Simulation summary

In3Ga2P2As3 in R3m, (11-20) surface, 4.1 Å film
functional: DFT-LDA
remark: doubtful: it includes the strain energy of another functional's geometry
surface energy σ: 0.61 J/m^2

ordered In$_{0.5}$Ga$_{0.5}$AlO$_{3}$ in No. 8, substitutional Cl on the O site (Cl$_{\mathrm{O}}$) (next to 2 Al, 1 Ga and 1 In), 1 of 18 replaced
functional: DFT (PBEsol)
calculated width of the largest electronic gap close to E$_{F}$: 2.336 eV
calculated HOMO-LUMO gap: 0.000 eV

Ga$_{2}$SSe, 2D sheet
functional: DFT (PBEsol)
calculated E$_{gap}$: 2.29 eV

Th$_{2}$CoN$_{3}$ (100) surface in Immm, no. 71, thickness t = 7.0 Å
functional: PET-OMat-S (machine-learned potential)
surface energy σ: 1.56 J/m^2

Sb$_{2}$S$_{3}$ in C2/m, no. 12, 2D sheet, layer count 1
functional: r2SCAN+rVV10
electron affinity χ: 4.73 eV

Fe$_{4}$Ni (010) surface in Fmmm, no. 69, thickness t = 6.0 Å
functional: EAM (force field)
surface energy σ: 1.61 J/m^2

B1 ScS (001) surface, thickness t = 7.7 Å
functional: DFT (PBE)
remark: doubtful: it includes the strain energy of another functional's geometry
surface energy σ: 0.40 J/m^2

hexagonal Ti$_{3}$Sn (0001) surface, thickness t = 7.0 Å
functional: PW91
remark: doubtful: it includes the strain energy of another functional's geometry
surface energy σ: 1.57 J/m^2

Bi$_{2}$Sb$_{2}$S$_{3}$Se$_{3}$ in Cm, no. 8, Cl$_\text{Se}$ defect (site 1 of 3), site fraction 1/9
functional: vdW-DF-cx
remark: doubtful: it includes the strain energy of another functional's geometry
energy of substitution: -0.25 eV

MgCdGa$_{4}$O$_{8}$ in F$\bar{4}$3m, no. 216, Cd$_\text{Ga}^{0}$ defect, 28-atom supercell, referenced to the pure elements
functional: DFT (PBEsol)
ΔE$_{f}$: 4.13 eV

ThSi2-type BaGe2 in I41/amd, (110) surface, 6.7 Å film
functional: DFT (PBEsol)
surface energy σ: 0.59 J/m^2

NbWSi4 in Cmmm, (100) surface, 4.6 Å film
functional: vdW-DF-cx
vacuum work function: 4.21 eV

ScTaCO in P$\bar{6}$m2, no. 187, B$_\text{C}$ defect, site fraction 1/8
functional: SevenNet-0 (machine-learned potential)
energy of substitution: 0.92 eV

InGa$_{3}$Se$_{4}$ in Cm, no. 8, 2D sheet, 2-layer
functional: PBE+D3(BJ)
mean nearest-neighbour distance: 2.497 Å
distance between the outermost atomic planes: 13.17 Å
mean interlayer d-spacing: 8.075 Å

Cs$_{2}$SiF$_{6}$ (110) surface in Fm$\bar{3}$m, no. 225, thickness t = 6.3 Å
functional: MS2
ionization potential (IP): 8.05 eV

rutile GeO2 in P42/mnm, (001) surface, 5.8 Å film
functional: DFT (PBE)
mean nearest-neighbour distance: 1.810 Å
geometric slab thickness excluding atomic radii: 6.315 Å
smallest interatomic separation: 1.810 Å